Simulation summary

NH3 on the pristine SrO-terminated (001) surface of tetragonal SrTiO3, adsorbed without dissociation, 0.83/nm² by r2SCAN+rVV10 (remark: the real surface's reconstruction is left out) -> shortest N-Sr bond length between adsorbate and surface 2.71 Å, shortest N-H···O hydrogen bond length, from adsorbate H to acceptor O 1.95 Å, largest change in N-H bond length on adsorption 0.018 Å